reaction Ru(acac)* + O* → Ru* + CH3C(O)2CHC(CH3)O* on Ru(10-11), acac: acetylacetonate / RPBE//rev-vdW-DF2 (remark: close to its periodic image, so may depend on the cell's size; the saddle is only one stage's, and another may be higher; the barrier may be too low, as DFT didn't follow the whole path; DFT didn't follow the whole path; the saddle is mainly another motion than the bond's breaking) / ΔE‡ from the separately adsorbed reactants 1.98 eV
SnCl4 + SiHCl3 → Sn(SiCl3)Cl3 + HCl (silylation, gas phase) / transition-state theory with Eckart tunneling on ωB97M-V//ωB97X-D3(BJ) (remark: not checked against measurements) / log10 of the per-collision reaction probability at 100 °C in the high-pressure limit -36.3 / log10 of the per-collision reaction probability at 200 °C in the high-pressure limit -29.8 / log10 of the per-collision reaction probability at 300 °C in the high-pressure limit -25.5 / log10 of the per-collision reaction probability at 400 °C in the high-pressure limit -22.4
diamond cubic Si in Fd-3m, interstitial As / r²SCAN with HSE06 band edges (remark: a lower state may be missing) / zero-phonon energy for electron capture at a centre of charge +1 0.61 eV / Franck–Condon shift for electron capture at charge +1 0.17 eV / avg. phonon energy (e⁻ capture at q = +1) 29 meV / lower bound on the Huang–Rhys factor S for electron capture in charge state +1 5.8 / classical energy barrier to non-radiative electron capture by the defect in charge state +1 0.28 eV / emission FWHM at 300 K for electron capture in charge state +1 0.23 eV
monoclinic gallium(III) oxide, O vacancy adjacent to Li on the Ga site (V_O–Li_Ga), in its lowest form at each charge / r2SCAN (remark: not checked against measurements) / donor level (+/0) above Ev 0.24 eV / linear pressure coefficient of ε(+1/0) − E_VBM -8 meV/GPa / d[EC − ε(+1/0)]/dP 53 meV/GPa
aqueous etch step in which water breaks the Si-H bond of SiGe (modeled as the cluster Si(GeH3)(SiH3)(OH)-H), 3 further explicit waters, in pure water, direct path with no adduct / r²SCAN-D4/SMD//B3LYP-D4 (remark: this method missed its lab check) / Δ‡G at 25 °C (greatest increase from the reactants or any preceding local minimum) 86.8 kJ mol⁻¹ / log10(k_Eyring/s⁻¹) per bond at 25 °C in pure water -2.4
the reaction RhCp(CO)2* → Rh(CO)2* + (Cp)* on Rh(111) precovered with 1.3 (Cp) per nm², 1.57 nm² cell / rev-vdW-DF2 (remark: DFT didn't follow the whole path) / Rh-C bond length in the transition state (breaking bond) 2.20 Å / magnitude of the imaginary frequency at the transition state in the rigid-slab approximation 66 1/cm / net atomic Bader charges summed over the adsorbate in the transition state -0.39 e / ZPE(TS) − ZPE(reactant state) -0.06 eV
an isolated pair of neutral Cs and Hg atoms, lowest electronic state found, spin-unrestricted / scalar-relativistic PBE0 (remark: unlike r2SCAN's) / number of unpaired electrons (nα − nβ) at r = 0.7 Å 5
the aqueous half-reaction [Cu(C4H13N3)(H2O)2]²⁺ + e⁻ ⇌ [Cu(C4H13N3)(H2O)]⁺ + H2O, ligand, in any protonation state: diethylenetriamine / ωB97M-V/SMD//B3LYP-D4 with no outer waters and a literature proton hydration energy (remark: this method missed its lab check; the method's mean absolute error on like measurements is 0.49 V) / standard electrode potential vs SHE 0.01 V
amorphous In-Ga-Zn-O (In:Ga:Zn = 3:1:2), In atom (with a share of the trapped electrons; neighbours O at 2.15, 2.16, 2.22 and 2.31 Å; nearest metal In at 2.82 Å; 2.38 Å from the defect) at interstitial H (charge -1; as a hydroxyl; nearest metals Zn at 2.3 Å, In at 2.4 Å, In at 2.7 Å, In at 2.8 Å and In at 3.0 Å) / LAK on r²SCAN geometries (remark: such values missed their lab check, which had only other elements; a learned potential made the glass; metals trap two of the electrons, and in HSE06 such forms are almost never as stable as charge +1; includes a lasting rearrangement of the glass) / indium-115 quadrupolar coupling C_Q 225 MHz / asymmetry ηQ of the quadrupole coupling tensor 0.49
aqueous cleavage of the Si-N bond of Si(NH2)2-NH in the ring Si(NH2)2NH(SiH2NH) (a cluster model of silicon nitride) by water, 3 further explicit waters, in pure water, associative path / LC-ωPBE-D3(BJ)/SMD//B3LYP-D4 (remark: this method missed its lab check; the change with temperature is unreliable; ωB97M-V's Si-N barriers are far below those from measured etch rates) / log10(k_Eyring/s⁻¹) per bond at 80 °C in pure water 1.2 / log10(k_Eyring/s⁻¹) per bond at 160 °C in pure water 1.9
amorphous In-Ga-Zn-O (In:Ga:Zn = 4:2:3), Zn atom (with a share of the trapped electrons; neighbours O at 1.86, 2.00 and 2.21 Å; nearest metal In at 2.60 Å; 1.64 Å from the defect) at an O vacancy holding one H (charge -1; as H on metal; the missing O was bonded to 1 In, 1 Ga and 2 Zn; nearest metals Zn at 1.6 Å, In at 2.0 Å, In at 2.2 Å, Zn at 2.3 Å and Ga at 3.0 Å) / r2SCAN (remark: such values missed their lab check; a learned potential made the glass; it may ionize in a larger cell; metals trap two of the electrons, and in HSE06 such forms are almost never as stable as charge +1; the sign means little, as η is near 1) / ⁶⁷Zn quadrupole coupling constant (C_Q) -26.4 MHz / asymmetry ηQ of the quadrupole coupling tensor 0.88
interstitial H atom near the interface of a SiO2 layer on Si(110), 7.5 Å into the Si from interface 2, bonded to 2 Si at charge +1, bonded to 1 Si at charge -1 / HSE06 (remark: one site in one model; a metastable level; this method missed its lab check) / energy level above the valence band of silicon for a vertical change of charge state from +1 to 0 1.05 eV / Franck-Condon shift in the final state of the +1 → 0 charge transition 0.09 eV / energy level above the valence band of silicon for a vertical change of charge state from 0 to +1 0.89 eV / Franck-Condon shift in the final state of the 0 → +1 charge transition 0.08 eV / mass-weighted structural difference between the equilibrium geometries in charge states +1 and 0 1.3 amu^½ Å